Y2O3 in the amorphous state, reaction Y-O + H2 → Y-H + H-O of one molecule with one Y-O bond, after reaction at a representative 2.49 Å Y–O bond, attacked Y with 5 O neighbours, leaving O with 4 Y at 102°, 114°, 115° to the bond by r2SCAN+rVV10 (remark: a learned potential made the glass; other bonds change too; the molecule falls apart with no barrier) -> net charge on the attacked Y by Bader partitioning 2.15 e, Bader charge of the leaving oxygen -1.40 e, Bader charge of the molecule-derived attacking H -0.69 e, Bader charge on the transferred H atom 0.59 e